{"compound": "a-SiO2 (4.1 Si-CH3/nm²)", "system": "surface Si atom (bonded to 3 O and C; 2.7 Å below the adsorbate-free surface's top heavy atom) beside reacted XeF2 (split into Xe (with no bond to the surface), CH3F (with CH3 from the slab, with no bond to the surface) and F (on Si)), 0.69 nm⁻² coverage", "method": "PBEsol ΔSCF on r²SCAN+rVV10 geometries", "remark": "its lab check passed, but had no case like this; one small patch, and a learned potential made the glass; other products may be lower", "Si 2p3/2 core-electron binding energy (CEBE) from the adsorbate-free substrate's vacuum level on a scale anchored to one measured line [eV]": 107.38, "Si 2p3/2 BE shift from the substrate signal [eV]": -0.45}
{"compound": "a-Al2O3 (7.2 OH/nm²)", "system": "reaction O-H* + AlMe2(OiPr) → O-AlMe(OiPr)* + CH4 (AlMe2(OiPr) = isopropoxodimethylaluminium) at a full inhibitor layer of (dimethylamino)trimethylsilane (bound by SiMe3(NMe2) + H* → SiC3H9* + C2H7N; 2.7 per nm²), 1.11 nm² supercell, gas pressure 10 Pa", "method": "transition-state theory on HSE06-D3(BJ)//r²SCAN+rVV10", "remark": "not checked against measurements; one patch of a glass that a learned potential made; the slab has a lower form; with estimated vibrations", "log10(k/s⁻¹) from the adsorbed state at 250 °C": 0.3}
{"compound": "adsorbate-free Ru (0001) facet", "system": "C atom (in C12H10Mo; bonded to 2 C and Mo, and to 2 Ru of the surface; one of 2 alike) of reacted Mo(C6H6)2 (split into C12H10Mo (on Ru) and 2 × H (on Ru)), 0.99 nm⁻² coverage", "method": "r²SCAN ΔSCF on r²SCAN+rVV10 geometries", "remark": "its lab check passed, but had no case like this; other products may be lower", "binding energy of the C 1s photoemission line (zero at the Fermi level, calibrated using one measured line) [eV]": 284.06}
{"compound": "a-InGaZnO4 at a low density of 4.75 g/cm³", "system": "In atom (with a share of the trapped electrons; neighbours O at 2.20, 2.21 and 2.22 Å; nearest metal In at 2.81 Å; 2.24 Å from the defect) at an O vacancy (charge 0; the missing O was bonded to 3 In and 1 Ga; nearest metals In at 2.0 Å, Ga at 2.0 Å, In at 2.2 Å, In at 2.5 Å and Zn at 3.5 Å)", "method": "LAK on r²SCAN geometries", "remark": "such values missed their lab check, which had only other elements; a learned potential made the glass", "¹¹⁵In C_Q [MHz]": -147, "quadrupolar asymmetry": 0.41}